| Compound | Space group | Functional | Static relative permittivity |
|---|---|---|---|
| Zn2MoO4(SeO3) | P21 | r2SCAN | 9 |
| CaO7P2V | P-1 | r²SCAN+U and HSE06 | 8 |
| B4CoO7 | Cmcm | r²SCAN+U and HSE06 | 9 |